Computed values

1. monoclinic FrInCu2S2 [C2/m]: GGA-PBEsol mean distance from the In site to its 2 nearest neighbours 2.779 Å